Computed values

According to r2SCAN, an Ag interstitial in HfTlF7 (P2_1, #4) (remark: may include the filling of a band) has an interstitial silver binding energy of -0.62 eV.